Computed values

crystal	symmetry	method	remark	enthalpy of formation [eV atom⁻¹]
LuTlS₂	R3̄m	PET-MAD-S 1.6 (machine-learned potential)	-	-1.72
Sc₂TaNbSe₈	C2	r²SCAN	-	-1.15
Mg2Hg4SeS5	Cm	r²SCAN	-	-0.69
Al₅PAs₄	I4̄m2	r2SCAN+D3(BJ)	-	-0.63
Zr₃TaCN₃	Amm2	r²SCAN	-	-1.56
TaWSe3S	Pm	rVV10	-	-0.69
Pb₂Cd₃STe₄	R3m	GGA-PBEsol	-	-0.30
Mg₂Y₃Lu	P4/mmm	HSE	-	-0.07
HfThI8	I-4m2	PBEsol+SOC	doubtful: it includes the strain energy of another functional's geometry	-1.17
BaPdSnSi₂	I4mm	GGA-PBEsol	-	-0.57
Ta₂WSi₂	P4/mbm	mBEEF	-	-0.34
Ba₂OsBiO₆	R3̄	HSE	not the ground state	-1.86
TiPd₅Sb	P4/mmm	GGA-PBEsol	-	-0.54
Pt₄Rh₆LiAu	I4/mmm	GGA-PBEsol	-	-0.02
NiHfN₂	I4₁/amd	PET-OMat-S (machine-learned potential)	not the ground state	-0.78
Mg2B3	C2/m	MS1	-	0.53
Al5P3BiSb	R3m	SevenNet-0 (machine-learned potential)	-	-0.33
V₆AlGa	Pm3̄	MACE-MPA-0 (machine-learned potential)	-	-0.17
ZnCN₂	I4̄2d	r²SCAN	-	-0.18
Ag2CdTiS2Te2	Fmm2	r2SCAN+rVV10	doubtful: it includes the strain energy of another functional's geometry	-0.57
HfZr₂Pd	P4/mmm	r2SCAN+D3(BJ)	-	-0.36
Ba₂RuGaO₆	Fm3̄m	rSCAN	not the ground state; doubtful: it includes the strain energy of another functional's geometry	-2.28
Mo₂InC	R3m	GGA-PBEsol	-	-0.07
MgHg₂TeSSe	P2₁	GGA-PBEsol	-	-0.49
Li2SrO2	P-3m1	GGA-PBEsol	-	-2.20
Ca₂RuZn₃	R3̄m	GGA-PBEsol	-	-0.23
HfTiCN	P6̄m2	revTPSS	doubtful: it includes the strain energy of another functional's geometry	-1.27
SrBaNBr	R3̄m	PET-MAD-S 1.6+D3(BJ) (machine-learned potential)	-	-1.64
HgZnSe₂	R3m	MACE-MPA-0 (machine-learned potential)	-	-0.44
V₂RhGa	P4/mmm	HSE	doubtful: it includes the strain energy of another functional's geometry	-0.47
PtPO₂F₆	Cmmm	HSE06+D3(BJ)	-	-1.19
CaPdGaGe	R3m	GGA-PBEsol	-	-0.62